Crystal, Space group, System, Theory, Remark, Formation energy [eV]
TaW3Se8, Imm2, "neutral W-on-Se antisite defect (site 1 of 4), relative to the pure elements, supercell of 24 atoms", HSE06+D3(BJ), doubtful: it includes the strain energy of another functional's geometry, 5.06